First-principles data

Al4PSb2As (Pmm2), at 8 GPa / PET-MAD-S 1.6 (machine-learned potential) / lowest optical phonon at the zone centre (negative if imaginary): 57.22 cm⁻¹